First-principles data

* amorphous Ge37As22S25Se16: r2SCAN with HSE06's shift (remark: a learned potential made the glass; this method failed a lab check: Tauc gap, between like materials) calculated Tauc gap 1.14 eV
* melt-quenched amorphous Ge47Si17Te36: r2SCAN with HSE06's shift (remark: a learned potential made the glass; this method failed a lab check: Tauc gap, between like materials) calculated Tauc gap 0.519 eV
* melt-quenched amorphous As40Ge11Te49: r2SCAN with HSE06's shift (remark: a learned potential made the glass; this method failed a lab check: Tauc gap, between like materials) calculated Tauc gap 0.792 eV
* amorphous As29Se71: r2SCAN with HSE06's shift (remark: a learned potential made the glass; this method failed a lab check: Tauc gap, between like materials) calculated Tauc gap 1.55 eV
* amorphous Hf34Zr33Y22Ti11 oxide: r2SCAN with HSE06's shift (remark: a learned potential made the glass) calculated Tauc gap 4.56 eV, refractive index at 633 nm 2.115
* melt-quenched amorphous Si0.8Al0.14P0.06O1.96: r2SCAN with HSE06's shift (remark: a learned potential made the glass) calculated Tauc gap 7.37 eV, refractive index at 633 nm 1.472
* melt-quenched amorphous SiOxNy (N/(N+O) = 0.4): r2SCAN with HSE06's shift (remark: a learned potential made the glass) calculated Tauc gap 5.34 eV, refractive index at 633 nm 1.724
* melt-quenched amorphous Ta0.72La0.16Al0.12O2.22: r2SCAN with HSE06's shift (remark: a learned potential made the glass) calculated Tauc gap 4.81 eV, refractive index at 633 nm 2.048
* melt-quenched amorphous La0.5Hf0.39Zr0.11O1.75: r2SCAN with HSE06's shift (remark: a learned potential made the glass) calculated Tauc gap 5.33 eV, refractive index at 633 nm 2.090
* melt-quenched amorphous Ge17Si18Te65: r2SCAN with HSE06's shift (remark: a learned potential made the glass; this method failed a lab check: Tauc gap, between like materials) calculated Tauc gap 0.696 eV
* melt-quenched amorphous Ge29In14Se40Te17: r2SCAN with HSE06's shift (remark: a learned potential made the glass; this method failed a lab check: Tauc gap, between like materials) calculated Tauc gap 0.861 eV
* melt-quenched amorphous Hf0.48Al0.26La0.26OxNy (N/(N+O) = 0.11): r2SCAN with HSE06's shift (remark: a learned potential made the glass) calculated Tauc gap 4.37 eV, refractive index at 633 nm 2.054
* melt-quenched amorphous Al0.62Si0.38O1.69: r2SCAN with HSE06's shift (remark: a learned potential made the glass) calculated Tauc gap 6.16 eV, refractive index at 633 nm 1.584
* amorphous Hf67Mg33 oxynitride with 13% N: r2SCAN with HSE06's shift (remark: a learned potential made the glass) calculated Tauc gap 4.32 eV, refractive index at 633 nm 2.092
* amorphous Ti52Ta30Al18 oxide: r2SCAN with HSE06's shift (remark: a learned potential made the glass) calculated Tauc gap 4.13 eV, refractive index at 633 nm 2.191
* amorphous Hf58Si27Ti15 oxide: r2SCAN with HSE06's shift (remark: a learned potential made the glass) calculated Tauc gap 4.24 eV, refractive index at 633 nm 1.954
* amorphous Al51Si49 oxynitride with 25% N: r2SCAN with HSE06's shift (remark: a learned potential made the glass) calculated Tauc gap 5.54 eV, refractive index at 633 nm 1.707
* melt-quenched amorphous Hf0.95Nb0.05O2.025: r2SCAN with HSE06's shift (remark: a learned potential made the glass) calculated Tauc gap 4.91 eV, refractive index at 633 nm 2.117
* melt-quenched amorphous Al0.67La0.33OxNy (N/(N+O) = 0.38): r2SCAN with HSE06's shift (remark: a learned potential made the glass) calculated Tauc gap 4.02 eV, refractive index at 633 nm 2.039
* melt-quenched amorphous Ga0.85Zr0.15O1.575: r2SCAN with HSE06's shift (remark: a learned potential made the glass) calculated Tauc gap 3.88 eV, refractive index at 633 nm 1.912
* melt-quenched amorphous Ta0.71Al0.29O2.21: r2SCAN with HSE06's shift (remark: a learned potential made the glass) calculated Tauc gap 4.87 eV, refractive index at 633 nm 1.971
* melt-quenched amorphous Ge40S37Se23: r2SCAN with HSE06's shift (remark: a learned potential made the glass; this method failed a lab check: Tauc gap, between like materials) calculated Tauc gap 1.64 eV
* melt-quenched amorphous Si0.46Al0.33B0.21OxNy (N/(N+O) = 0.45): r2SCAN with HSE06's shift (remark: a learned potential made the glass) calculated Tauc gap 5.20 eV, refractive index at 633 nm 1.766
* melt-quenched amorphous Ge44Sb19Se37: r2SCAN with HSE06's shift (remark: a learned potential made the glass; this method failed a lab check: Tauc gap, between like materials) calculated Tauc gap 0.550 eV